Computed values

transition-state theory on rev-vdW-DF2//r²SCAN+rVV10 gives the reaction O-[C5H15N2Si]* + MoCl5 → O-MoCl4* + [C5H15N2Si]Cl at a full inhibitor layer of tris(dimethylamino)(methyl)silane (bound by SiMe(NMe2)3 + H* → SiC5H15N2* + C2H7N; 1.4 per nm²), less one molecule per cell, on amorphous SiO2 with 4.1 OH per nm² (1.45 nm² cell, gas at 10 Pa) (remark: not checked against measurements; one patch of a glass that a learned potential made; the slab has a lower form; with estimated vibrations) a log10(k/s⁻¹) from the adsorbed state at 400 °C of -9.2.

transition-state theory on HSE06-D3(BJ)//r²SCAN+rVV10 gives the reaction [C5HF6O2]* + Ru(EtCp)2 → EtCp* + [C5HF6O2]Ru(EtCp) (Ru(EtCp)2 = bis(ethylcyclopentadienyl)ruthenium) at a full inhibitor layer of hexafluoroacetylacetone (enol) (bound by Hhfac + NH2* → C5HO2F6* + NH3; 1.7 per nm²), less one molecule per cell, on amorphous Si3N4 with 4.3 NH2 and 4.3 NH per nm² (1.16 nm² cell, gas at 10 Pa) (remark: not checked against measurements; from a constrained structure, not a true saddle; its edge-sharing tetrahedra may be unusually reactive; one patch of a glass that a learned potential made; the slab has a lower form; with estimated vibrations) a log10(k/s⁻¹) from the adsorbed state at 250 °C of -46.3.

transition-state theory on HSE06-D3(BJ)//r²SCAN+rVV10 gives the reaction O-H* + MoF6 → O-MoF5* + HF at a full inhibitor layer of butylphosphonic acid (bound by BuPO3H2 + OH* → PC4H10O3* + H2O; 5.4 per nm²) on amorphous Al2O3 with 7.2 OH/nm² (in-plane cell area 1.11 nm², pressure of the gas 10 Pa) (remark: not checked against measurements; from a constrained structure, not a true saddle; one patch of a glass that a learned potential made; the reference layer relaxed to a lower form; the slab has a lower form; with estimated vibrations) a log10(k/s⁻¹) from the adsorbed state at 400 °C of -30.0.

transition-state theory on optB88-vdW//r²SCAN+rVV10 predicts that the reaction SiH3(NiPr2) → SiH3* + NiPr2* (SiH3(NiPr2) = (diisopropylamino)silane) at a full inhibitor layer of butanethiol (bound by BuSH → C4H9S* + ½ H2; 5.7 per nm²), less one molecule per cell, on Ru(0001) (clean surface) (in-plane cell area 1.57 nm², pressure of the gas 10 Pa) (remark: not checked against measurements; from a constrained structure, not a true saddle; the inhibitors move aside, over an unknown barrier; with estimated vibrations) has a log10(k/s⁻¹) from the adsorbed state at 250 °C of -16.2.